First-principles data

reaction Ir(MeCp)(chd)* → Ir(chd)* + (MeCp)* on Ir(211) precovered with 1.6 (MeCp) per nm², 1.82 nm² cell, chd: 1,3-cyclohexadiene | harmonic transition-state theory on rev-vdW-DF2 (remark: this method missed its lab check on clean surfaces' barriers; may be too fast, as any rise to the separated fragments isn't counted) | log10 of the reaction probability per collision from the gas (300 °C, if the layer doesn't block it) 0.0
trigonal Ta2C [#164], interstitial Nb atom | r²SCAN | Bader charge of Nb -0.64 e | magnetic moment of Nb 0 μB | relaxation volume 24.3 Å³ | shortest Nb-C distance 2.41 Å | shortest Nb-Ta distance 2.44 Å
4H-SiC [P63mc], Pt on Si's site, 4H polytype, charge 0, spin 1, on the hexagonal site of Si, about Cs symmetry, nucleus: Si with 4 C at 1.85 to 1.89 Å, 3.13 Å from the atom with the most spin, mean of 2 alike | PBEsol on HSE06 geometries (remark: the ground state is unsure; the isotropic part lacks core polarization) | isotropic ²⁹Si hyperfine coupling a -10.9 MHz | axial ²⁹Si hyperfine coupling b (A∥ = a + 2b) -0.67 MHz
amorphous Si30B8O72 (borosilicate glass, 4 B : 15 Si), reaction B-O + HCl → B-Cl + H-O of one molecule with one B-O bond, for cleavage of one typical 1.36 Å bond between the B under attack (bound to 3 O) and the departing O (bound to 1 B and 1 Si, bond angle 143°) | PBE0-D3(BJ) on r2SCAN+rVV10 geometries (remark: barely checked against measurements; the glass is a bond-switching model; probably about 0.2 eV too low, to judge by coupled cluster on molecules; the highest of 2 saddles) | transition-state energy (relative to the free gas and the empty glass) 1.07 eV | activation barrier (from the molecule's lowest state beside the bond) 1.09 eV
gaseous SiH2(N(CH3)2)(OC(CH3)(O)) | ωB97X-D3(BJ) | dipole moment 1.54 D
a Si dangling bond (backed by three O) near the interface of SiO2 on Si(110), 4.3 Å into the amorphous SiO2 from interface 2, total charge 0, reaction: Si-H + H′2 → Si-H′ + HH′ | RPBE (remark: one path at one site in one model; the same calculation in HSE06 missed its lab check) | energy of the initial state relative to the neutral passivated site alone and H2 in the gas 0.54 eV | energy of the transition state relative to the neutral passivated site alone and H2 in the gas 2.87 eV | energy of the final state relative to the neutral passivated site alone and H2 in the gas 0.39 eV
TiN(001)/m-ZrO2(010)/TiN(001) stack with 5.5 extra O atoms per nm², Ti atom (bonded to 5 N at 2.04 to 2.33 Å, 1 O at 2.12 Å and 1 Cl at 2.48 Å; bonded to the added Cl; in the electrode's outer plane) at interstitial Cl (2.3 Å into the monoclinic ZrO2(010) from the electrode's outer plane) in a stack | PBEsol ΔSCF on r2SCAN geometries (remark: atoms' shifts narrowly missed their lab check; one small model of the interface) | core-level Ti 2p3/2 binding energy (from the Fermi level, calibrated to one measured line) 456.32 eV | core-level Ti 2p binding-energy shift (relative to the mean line inside the electrode without the defect) 0.83 eV | initial-state part of the Ti 2p shift (relative to the mean line inside the electrode without the defect) 0.88 eV | final-state (screening) part of the Ti 2p shift (relative to the mean line inside the electrode without the defect) -0.05 eV
β-Ga2O3 [C2/m], Hf on Ga's site next to a vacancy of O, on the Ga site with 6 O neighbours at a mean 2.00 Å and the O site with 4 Ga neighbours at a mean 2.01 Å, net spin 1 μB at charge +2 and 0 μB at charge +1, in a metastable form at charge +2 and +1 | HSE06 (remark: one charge is never the lowest (negative U); the pair isn't bound at some charges; the host also self-traps holes; such energies were too low in their lab check) | vertical emission energy if radiative (hole capture at charge +1) 1.05 eV | vertical photoionization energy (hole release from charge +2) 3.50 eV
monoclinic HfO2, In-on-Hf substitution complexed with a S-on-O substitution, charge 0, spin 1/2, on the O site with 3 Hf at a mean 2.08 Å, about C1 symmetry, nucleus: Hf with 6 O at 2.07 to 2.19 Å and 1 S at 2.46 Å, 2.46 Å from the atom with the most spin | HSE06 (remark: this charge is never the stable one; the isotropic part lacks core polarization) | principal ¹⁷⁷Hf hyperfine value (smallest in size) -11.7 MHz | principal ¹⁷⁷Hf hyperfine value (middle in size) -12.1 MHz | principal ¹⁷⁷Hf hyperfine value (largest in size) -13.7 MHz
alpha-Al2O3 [R-3c], Na on Al's site, charge -1, spin 1/2, about C1 symmetry, nucleus: O with 4 Al at 1.87 to 2.00 Å, 2.78 Å from the atom with the most spin | HSE06 | isotropic ¹⁷O hyperfine coupling a -2.80 MHz | axial ¹⁷O hyperfine coupling b (A∥ = a + 2b) -3.39 MHz | quadrupole coupling eQVzz/h of ¹⁷O 1.87 MHz | field-gradient asymmetry η 0.44 | net spin on the atom (in its Voronoi cell) 0.017 electrons | net p spin on the atom (in its PAW sphere) 0.016 electrons
cubic Ge [#227], Se dopant on the Ge lattice site at the Shockley partial with 30° between its line and Burgers vector, Burgers vector 1/6⟨112⟩, line along ⟨110⟩, glide plane (111), core structure: glide set, with its core atoms paired along the line, one defect per 16.1 Å of line | r²SCAN (remark: not checked against measurements) | transition level above the bulk valence band (+2/+1, in the bulk) 0.10 eV
ordered Hf0.5Zr0.5O2 [#7], Sc-on-Hf substitution, polar orthorhombic phase, Hf and Zr in alternate (001) planes, charge +1, spin 1, about C1 symmetry, nucleus: O with 1 Hf at 2.03 Å, 1 Sc at 2.14 Å and 1 Zr at 2.15 Å, 2.65 Å from the atom with the most spin | r2SCAN on HSE06 geometries (remark: a lower, rearranged state exists; in a test radical the isotropic part was over 25% off the all-electron value) | isotropic ¹⁷O hyperfine coupling a -9.01 MHz | axial ¹⁷O hyperfine coupling b (A∥ = a + 2b) -5.61 MHz